Computed values

1. Zn₂Ag₄MgLa [R3̄m, No. 166]: r2SCAN absolute value of eQV_zz/h at the magnesium nucleus 0.991 MHz, highest ν_NQR(Mg) 0.297 MHz, electric field gradient Vzz at Zn 3.34 ×10²¹ V/m², η of the EFG at Zn 0.00, absolute value of eQV_zz/h at the zinc nucleus 9.87 MHz, highest ν_NQR(Zn) 2.96 MHz
2. In₂Pt₃Ca [P6/mmm, No. 191]: r2SCAN absolute value of eQV_zz/h at the indium nucleus 265 MHz, highest ν_NQR(In) 44.2 MHz
3. ZnMgTh [P6̄2m, No. 189]: r2SCAN absolute value of eQV_zz/h at the magnesium nucleus 1.82 MHz, highest ν_NQR(Mg) 0.510 MHz
4. stannite-type SnCoCu₂S₄: r2SCAN absolute value of eQV_zz/h at the sulfur nucleus 18.4 MHz, highest ν_NQR(S) 9.24 MHz
5. RuOF₃ [P2₁2₁2₁, No. 19]: r2SCAN absolute value of eQV_zz/h at the oxygen nucleus 4.77 MHz, highest ν_NQR(O) 1.29 MHz
6. GaZn₇Ca₂ [P4̄m2, No. 115]: r2SCAN absolute value of eQV_zz/h at the gallium nucleus 11.9 MHz, highest ν_NQR(Ga) 5.96 MHz
7. AlMn [Pmma, No. 51]: r2SCAN absolute value of eQV_zz/h at the aluminum nucleus 1.16 MHz, highest ν_NQR(Al) 0.311 MHz
8. C16H16CuN2O10 [P-1]: r2SCAN+rVV10 absolute value of eQV_zz/h at the copper nucleus 87.2 MHz, highest ν_NQR(Cu) 44.1 MHz
9. AlLuO₃ [P6₃/mmc, No. 194]: r2SCAN absolute value of eQV_zz/h at the aluminum nucleus 13.8 MHz, highest ν_NQR(Al) 4.15 MHz
10. RuZr₃S₆ [R3̄, No. 148]: r2SCAN absolute value of eQV_zz/h at the sulfur nucleus 8.87 MHz, highest ν_NQR(S) 4.64 MHz
11. Au₆Pd₂Sc [C2/m, No. 12]: r2SCAN absolute value of eQV_zz/h at the palladium nucleus 66.6 MHz, highest ν_NQR(Pd) 19.8 MHz
12. SrLa2Ag2Al7 [R-3m]: r2SCAN absolute value of eQV_zz/h at the lanthanum nucleus 3.92 MHz, highest ν_NQR(La) 0.840 MHz, electric field gradient Vzz at Ag -4.90 ×10²¹ V/m², η of the EFG at Ag 0.00